Calculated properties

| Crystal | Symmetry | Case | Method | Bulk elastic modulus [GPa] | experiment |
|---|---|---|---|---|---|
| La2PbTiO6 | R-3 | - | MACE-MPA-0+D3(BJ) (machine-learned potential) | 108 | - |
| bcc Na | - | - | DFT (LDA) | 10 | bulk modulus = 6.4 GPa (298 K, isothermal) |
| NaSb2 | Fd-3m | - | PBEsol+D3(BJ) | 46 | - |
| LiInSi2O6 | Pmm2 | - | MACE-MPA-0 (machine-learned potential) | 134 | - |
| zinc-blende Si0.5Ge0.5 | - | - | optB88-vdW | 72 | - |
| HfSi5N8 | Pm | - | MACE-MPA-0 (machine-learned potential) | 205 | - |
| ordered In0.5Al0.5Bi | P3m1 | cell parameters taken from InAlSb2 | PET-OMAD-S (machine-learned potential) | 56 | - |
| ordered In0.375Ga0.625Sb | Pm | - | PET-OMAD-S (machine-learned potential) | 44 | - |
| rock-salt InAs | Fm-3m | - | PW91 | 62 | bulk modulus = 40.6 GPa (6-coordinate, high-pressure phase) |
| 2H-NbSe2 | - | - | vdW-DF-C09 | 49 | bulk modulus = 41 GPa |
| Nb3SrBa2O9 | P-3m1 | - | MACE-MPA-0 (machine-learned potential) | 160 | - |
| ordered Al0.5In0.5 | P4/mmm | - | DFT-PBE | 47 | - |
| AlInPd | F-43m | - | SevenNet-0 (machine-learned potential) | 91 | - |
| rock-salt InN | Fm-3m | - | WC | 174 | bulk modulus = 170 GPa (rocksalt) |
| BiGaPd4Y4 | P4/m | - | PET-OMAD-S (machine-learned potential) | 87 | - |
| ZnCaO2 | P-4m2 | - | SevenNet-l3i5 (machine-learned potential) | 96 | - |